First-principles data

[r2SCAN+rVV10] amorphous SiO₂ with 4.1 OH/nm², band of the symmetric Si-O stretch of O bonded to C and Si (mixed with the symmetric Si-O stretch of O bonded to two Si; one mode per cell) at the reacting site after the step O-H* + SiPh(OMe)3 → O-SiPh(OMe)2* + MeOH, lateral cell size 1.5 nm² (remark: not checked against measurements; one small patch, and a learned potential made the glass; the product may have lower forms): IR intensity per cell from the dynamic dipole normal to the surface = 0.4 km/mol
[r2SCAN+rVV10] 2×1-reconstructed (100) face of silicon with each row consisting of identically oriented OH–Si–Si–H dimers, band of the C-C stretch of CH3 bonded to C (mixed with the N-C stretch of CH2 bonded to C and N; the lower in wavenumber of 2 such; one mode per cell) at the reacting site after the step O-H* + Hf(NEtMe)4 → O-Hf(NEtMe)3* + HNEtMe, lateral cell size 1.2 nm² (remark: not checked against measurements; the product may have lower forms): IR intensity per cell from the dynamic dipole normal to the surface = 10 km/mol